Simulation summary

We ran r2SCAN on an O vacancy with 2 N in place of 2 O beside it near the interface of amorphous SiO2 on amorphous InGaZnO4 (0.8 Å into the amorphous InGaZnO4 from interface 1) (remark: one site in one model; one charge is only metastable; involves a charge at which two N have bonded as N2 or its anion; includes a wider rearrangement of the stack; an unsure charge correction; the same calculation in HSE06 missed its lab check) and found that its transition level above valence band of amorphous InGaZnO4 (+5/+4) is 1.88 eV and its transition level above valence band of amorphous InGaZnO4 (+4/+3) is 2.02 eV.